We ran HSE06 hybrid DFT on a substitutional Fe impurity at the Hf site (Fe_Hf) in baddeleyite-type HfO₂ (charge -1, spin 5/2, about C1 symmetry, nucleus: O with 3 Hf at 2.13 to 2.24 Å and 1 Fe at 2.17 Å, 2.17 Å from the atom with the most spin) and found that its isotropic ¹⁷O hyperfine coupling a is -8.43 MHz, its axial ¹⁷O hyperfine coupling b (A∥ = a + 2b) is -2.16 MHz, its quadrupole coupling eQVzz/h of ¹⁷O is -1.17 MHz, its field-gradient asymmetry η is 0.48, its net spin on the atom (in its Voronoi cell) is 0.070 electrons and its net s spin on the atom (in its PAW sphere) is 0.005 electrons. When a missing Al atom (v_Al) in α-Al₂O₃ (R-3c) (charge 0, spin 3/2, about C3 symmetry, nucleus: O with 3 Al at 1.87 to 1.94 Å, with the most spin, mean of 3 alike) is calculated with DD-PBE0 on HSE06 geometries (remark: the ground state is unsure), the isotropic ¹⁷O hyperfine coupling a is -18.2 MHz, the axial ¹⁷O hyperfine coupling b (A∥ = a + 2b) is -42.2 MHz, the quadrupole coupling eQVzz/h of ¹⁷O is -13.9 MHz and the net spin on the atom (in its Voronoi cell) is 0.819 electrons.